First-principles data

MgSi₂₃ (#223) by r2SCAN (remark: may be too low, without LO-TO splitting) → highest phonon frequency 480 cm-1
ScYSrTe₄ (#10) by r2SCAN+rVV10 → highest phonon frequency 242 cm-1, highest longitudinal phonon frequency at gamma 242 cm-1, mean phonon frequency 115 cm-1, Debye temperature of the mean phonon frequency 221 K, widest phonon gap 0 cm-1, zero point energy 21.4 meV/atom
LiDyO2 (Pnma) by r2SCAN → highest phonon frequency 708 cm-1, highest longitudinal phonon frequency at gamma 708 cm-1, mean phonon frequency 338 cm-1, Debye temperature of the mean phonon frequency 648 K, widest phonon gap 0 cm-1, zero point energy 62.8 meV/atom
Dy2O2(SO4) (C2/c) by r2SCAN → highest phonon frequency 1240 cm-1, highest longitudinal phonon frequency at gamma 1240 cm-1, mean phonon frequency 438 cm-1, Debye temperature of the mean phonon frequency 841 K, widest phonon gap 325 cm-1, zero point energy 81.5 meV/atom
Ba4SrO5 (I4/m) by r2SCAN → highest phonon frequency 421 cm-1, highest longitudinal phonon frequency at gamma 421 cm-1, mean phonon frequency 170 cm-1, Debye temperature of the mean phonon frequency 326 K, widest phonon gap 0 cm-1, zero point energy 31.6 meV/atom
Cr₄Se₃S₃ (#146) by r2SCAN → highest phonon frequency 369 cm-1, highest longitudinal phonon frequency at gamma 354 cm-1, mean phonon frequency 217 cm-1, Debye temperature of the mean phonon frequency 416 K, widest phonon gap 20 cm-1, zero point energy 40.4 meV/atom
In₂SiTe (#122) by r2SCAN+rVV10 → highest phonon frequency 367 cm-1, highest longitudinal phonon frequency at gamma 367 cm-1, mean phonon frequency 154 cm-1, Debye temperature of the mean phonon frequency 295 K, widest phonon gap 132 cm-1, zero point energy 28.6 meV/atom
Al₄InCuSe₈ (#5) by r2SCAN → highest phonon frequency 416 cm-1, highest longitudinal phonon frequency at gamma 416 cm-1, mean phonon frequency 190 cm-1, Debye temperature of the mean phonon frequency 364 K, widest phonon gap 61 cm-1, zero point energy 35.3 meV/atom
Cr₂MnSe₂S₂ (#216) by r2SCAN → highest phonon frequency 350 cm-1, mean phonon frequency 209 cm-1, Debye temperature of the mean phonon frequency 400 K, widest phonon gap 10 cm-1, zero point energy 38.8 meV/atom, isochoric specific heat at 298 K 0.417 J/(g K)
Bi₃O₄Cl (#15) by r2SCAN → highest phonon frequency 656 cm-1, mean phonon frequency 240 cm-1, Debye temperature of the mean phonon frequency 460 K, widest phonon gap 22 cm-1, zero point energy 44.6 meV/atom, isochoric specific heat at 298 K 0.236 J/(g K)
Cr₄GaNiS₈ (#216) by r2SCAN → highest phonon frequency 407 cm-1, highest longitudinal phonon frequency at gamma 403 cm-1, mean phonon frequency 253 cm-1, Debye temperature of the mean phonon frequency 486 K, widest phonon gap 9 cm-1, zero point energy 47.1 meV/atom
Zn₂SrBaF₈ (#82) by r2SCAN → highest phonon frequency 502 cm-1, highest longitudinal phonon frequency at gamma 502 cm-1, mean phonon frequency 221 cm-1, Debye temperature of the mean phonon frequency 425 K, widest phonon gap 77 cm-1, zero point energy 41.2 meV/atom